* cubic TiVCrMn (#216), (110) surface plane, 6.2-Å-thick slab: r2SCAN meta-GGA (remark: doubtful) net magnetic moment 0.6 μB per atom
* tetragonal PbCd3Se4 (#121): r2SCAN meta-GGA hole mass (harmonic mean over directions) 0.875 m_e, shear modulus (Hill average) 5.03 GPa, Young's modulus (Hill average) 14.56 GPa, elastic constant C11 54.92 GPa, elastic constant C12 42.63 GPa, elastic constant C13 42.31 GPa
* rhombohedral Ta6Zn7 (#166), (10-11) surface plane, 12.8-Å-thick slab: r2SCAN+SOC work function 4.1 eV
* trigonal BaPtBiO6 (#149), neutral Cu in an interstitial position (Cu_i), simulation box of 27 atoms: DFT (PBEsol) density of states within about 0.4 eV of the Fermi level 0.355 states/eV per atom
* wurtz-stannite MgCu2SiS4, Ga dopant on a Mg site (Ga_Mg), site fraction 1/4: r2SCAN meta-GGA net spin moment of the cell 1 μB, largest spin moment on one atom 0.247 μB
* monoclinic ordered Cd0.8Zn0.2Te (#8), (010) surface plane, 6.8-Å-thick slab: r2SCAN+SOC (remark: doubtful: it includes the strain energy of another functional's geometry) surface energy 0.3 J/m²
* tetragonal MgSc2Au2 (#127): HSE06 hybrid DFT (remark: doubtful: it includes the strain energy of another functional's geometry) formation energy -0.7 eV per atom
* orthorhombic VO2 (#63), (110) surface plane, 14.0-Å-thick slab: HSE06 hybrid DFT computed band gap 1.5 eV [observed: bulk VO2 (P21/c): band gap 0.6 eV (298 K)]
* LN-type ZnTiO3, Mg dopant on a Ti site (Mg_Ti), 25% Mg substitution: TM net spin moment of the cell 1.998 μB, largest spin moment on one atom 0.337 μB
* monoclinic In2Ga5P7 (#8), Si dopant on a Ga site (Si_Ga) (site 1 of 5), site fraction 1/10: HSE06 hybrid DFT computed widest gap near the Fermi level 1.738 eV, computed gap between filled and empty levels 0.000 eV
* tetragonal LiMnSb (#129), Se dopant on a Sb site (Se_Sb), site fraction 1/8: HSE06 hybrid DFT computed widest gap near the Fermi level 1.073 eV, computed gap between filled and empty levels 0.000 eV
* orthorhombic HfIrAl2 (#63): DFT (PBEsol) volume 17 Å³ per atom
* rhombohedral CoCl3 (#148): r2SCAN+rVV10 (remark: doubtful) mean electron effective mass 4.42 electron masses
* monoclinic ordered W0.75Mo0.25S0.75Se1.25 (#6), Nb dopant on a Mo site (Nb_Mo), site fraction 1/4: MACE-MPA-0 (machine-learned potential) (remark: doubtful: it includes the strain energy of another functional's geometry) substitution energy -0.5 eV
* TaMo (P4/nmm), (100) surface, 8.0 Å film: vdW-DF3-opt1 (remark: doubtful: it includes the strain energy of another functional's geometry) surface energy 3.6 J/m²
* monoclinic Co6PtNi2Al3 (#12): r2SCAN meta-GGA density of states within about 0.4 eV of the Fermi level 0.798 states/eV per atom, spin polarisation near the Fermi level -60.08 %, largest spin moment on one atom 1.897 μB
* cubic CaMnF6 (#225): r2SCAN meta-GGA (remark: doubtful) hole mass (harmonic mean over directions) 5.508 m_e
* monoclinic MgBe2Te3 (#9), (010) surface plane, 12.6-Å-thick slab: HSE06 hybrid DFT computed band gap 2.8 eV
* rhombohedral HgInPSe (#160): HSE06 hybrid DFT computed smallest direct gap 0.593 eV, hole mass (harmonic mean over directions) 0.151 m_e
* tetragonal Pd5Cu4 (#139), neutral O in an interstitial position (O_i), simulation box of 27 atoms: DFT (PBEsol) density of states within about 0.4 eV of the Fermi level 0.962 states/eV per atom
* rhombohedral ordered Cs0.75Rb0.25ScS2 (#160): HSE06 hybrid DFT energy of mixing from CsScS2 and RbScS2 in the R3m structure 3.324 meV/atom
* monoclinic Y2Pt2In3 (#12), (001) surface plane, 13.6-Å-thick slab: HSE06 hybrid DFT (remark: doubtful: it includes the strain energy of another functional's geometry) surface energy 1.1 J/m²
* monoclinic Pd8AgGa2 (#12): r2SCAN meta-GGA density of states within about 0.4 eV of the Fermi level 0.507 states/eV per atom
* rhombohedral Pd2CuSn4 (#166): vdW-DF3-opt1 (remark: doubtful: it includes the strain energy of another functional's geometry) formation energy -0.3 eV per atom
* monoclinic Y3Co2Sn3 (#12), (010) surface plane, 4.3-Å-thick slab: r2SCAN meta-GGA surface energy 1.4 J/m²
* TiMn12 (C2/m), neutral Mn vacancy (12-fold site), 26-atom cell, Ti-rich: DFT (PBEsol) formation energy 1.9 eV
* CdHg2S3 (C2), Bi substituting for Hg, 1 in 8: r2SCAN+D3(BJ) lattice constant a 6.868 Å, lattice constant b 4.098 Å, lattice constant c 9.809 Å, mean distance from the doped site to its 2 nearest neighbours 2.758 Å, change in volume per atom -2.075 %
* orthorhombic Ba2VN3 (#64), Ge dopant on a N site (Ge_N) (site 2 of 3), site fraction 1/12: DFT (PBEsol) (remark: doubtful) net spin moment of the cell 0.124 μB, largest spin moment on one atom 0.030 μB
* Nb4InTe4Se4 (F-43m), (001) surface, 11.0 Å film: r2SCAN meta-GGA work function 5.0 eV
* NbO2I (Pnma), sheet, 2 layers: r2SCAN+D3(BJ) share of 589 nm light that the free film absorbs 3.618 %, share of 193 nm light that the free film absorbs 28.86 %
* orthorhombic Li2B2S5 (#63), Ge dopant on a B site (Ge_B), site fraction 1/8: TASK net spin moment of the cell 1 μB, largest spin moment on one atom 0.199 μB
* Y3PdAl5 (P31m), neutral Pd-on-Y antisite, 27-atom cell, from the pure elements: TPSS (remark: doubtful: it includes the strain energy of another functional's geometry) formation energy 1.8 eV